First-principles data

vdW-DF3-opt2 gives Ni substituting for Pt in RuPt in P4/nmm (1 in 16) a DOS within ~0.4 eV of EF of 0.959 states/eV per atom.
SCAN gives a Co_Ni center in ZnNiAs in F-43m (1 in 8) a DOS within ~0.4 eV of EF of 0.464 states/eV per atom.
LDA predicts that a neutral Ag vacancy in AgCuAl3 in I4mm (45-atom cell) (remark: doubtful) has a DOS within ~0.4 eV of EF of 0.344 states/eV per atom.
HSE06 gives a Na_Si center (next to 4 Hf and 4 Si) in hafnium disilicide in C2/c (1 in 20) a DOS within ~0.4 eV of EF of 0.194 states/eV per atom.
HSE06 gives a neutral O interstitial in SrAg9Zn3 in C2/m (26-atom cell) a DOS within ~0.4 eV of EF of 0.268 states/eV per atom.
BEEF-vdW gives Al substituting for Mo in beta-MoB2 in R-3m (1 in 8) a DOS within ~0.4 eV of EF of 0.246 states/eV per atom.
r²SCAN+SOC gives Y6CSe5 in C2/m a DOS within ~0.4 eV of EF of 0.394 states/eV per atom.
PBEsol gives Rh4Pt in I4/m a DOS within ~0.4 eV of EF of 1.451 states/eV per atom.
mBEEF gives Nb substituting for Ti (3-fold site) in Ti4GaC3 in P63/mmc (12.5% Nb) a DOS within ~0.4 eV of EF of 0.278 states/eV per atom.
rMS-RPBEl gives AlIn5As6 in P-1 a DOS within ~0.4 eV of EF of 0.485 states/eV per atom.
HISS predicts that In substituting for Si in Mo4C3Si in Pmm2 (1 in 4) has a DOS within ~0.4 eV of EF of 0.247 states/eV per atom.
r²SCAN predicts that ZnAlGa2Sc12 in Imm2 has a DOS within ~0.4 eV of EF of 1.270 states/eV per atom and an energy relative to the composition-weighted average of Sc6GaAl and Sc6GaZn in their P-6m2 forms of 0.155 meV atom⁻¹.
HSE06 gives a Va_Ag^{×} center (next to 10 Ag and 2 Sn) in SnAg7 in Fm-3m (32-atom cell) a DOS within ~0.4 eV of EF of 0.250 states/eV per atom.
PBEsol predicts that AlZr2Mg in I4/mmm has a DOS within ~0.4 eV of EF of 0.852 states/eV per atom.
HSE06 predicts that Ni2Co5Fe7 in P4/mmm has a DOS within ~0.4 eV of EF of 0.170 states/eV per atom, a DOS spin polarization near EF of 32.78 % and a maximum local spin moment of 3.371 Bohr magnetons.
r²SCAN predicts that a Ti_Sc center in Co3FeSc2 in R-3m (1 in 8) (remark: doubtful) has a DOS within ~0.4 eV of EF of 0.719 states/eV per atom, a DOS spin polarization near EF of -40.64 %, a cell spin magnetic moment of 19.55 Bohr magnetons and a maximum local spin moment of 2.605 Bohr magnetons.